Calculated properties

| crystal | space group | method | volume after relaxation with a machine-learning interatomic potential instead of DFT [A^3/atom] | formation energy from a machine-learning potential on its own relaxed structure without DFT relaxation [eV per atom] | MLIP energy above competing phases (MLIP-relaxed structure, no DFT relaxation) [meV/atom] |
|---|---|---|---|---|---|
| Y2PtSn | Pmn2_1 | a learned potential, on a structure that the potential relaxed and DFT didn't | 24.33 | -1.056 | 38 |